Computed values

TaTiSi2 (space group Cmmm, No. 65) by PBE -> lattice parameter a 3.574 Å, lattice constant b 4.574 Å, c 7.540 Å, mass density 7.679 g/cm^3, nearest-neighbor distance averaged over all atoms 2.581 Å, smallest interatomic separation 2.564 Å
phenacite-type germanium(IV) nitride by PBE -> V/N 12.9 Å³ per atom
AlBNSb (space group R3m, No. 160), (11-20) surface plane, 10.2 Å film by PBEsol -> workfunction 4.15 eV
NbMoS2Se2 (space group P3m1, No. 156), neutral V_{Se} center (next to 3 Nb), 24-atom cell by r2SCAN+D3(BJ) (remark: doubtful) -> DOS within ~0.4 eV of EF 0.211 states/eV per atom
In2Al3As4P (space group Imm2) by PBEsol -> V/N 24.2 Å³ per atom
WGe2 (space group I4/mmm), (001) surface, 16.6 Å film by PBEsol -> DOS within ~0.2 eV of EF 0.658 states/eV per atom
Ti3CN2 (space group C2/m, No. 12), neutral V_{Ti} center (site 1 of 4), 36-atom cell, from the pure elements by PET-OMat-S (machine-learned potential) -> formation energy 3.99 eV
Li2TaNbO6 (space group R-3), (11-20) surface, 7.8 Å film by PBE -> E_vac − E_VBM 6.91 eV
Ni3Ga4 (space group C2/m, No. 12), (001) surface plane, 9.3 Å film by PBE -> workfunction 4.37 eV
GeSi2C2Sn (space group Cm, No. 8) by SevenNet-0 (machine-learned potential) (remark: doubtful: it relaxed to a cell whose proportions differ from the given one's by over 8%) -> formation energy from the elements 0.33 eV/atom
Ti3Mo3Al11Ga (space group Cm, No. 8), close pair by PBEsol (remark: doubtful: the cells may differ in a second way, such as a distortion that only some of them made, so their differences needn't come from the stated change) -> DOS within ~0.4 eV of EF 0.612 states/eV per atom
Ta2Co (space group I4/mcm), (101) surface, 7.7 Å film by EAM (force field) -> specific surface energy 2.27 J/m^2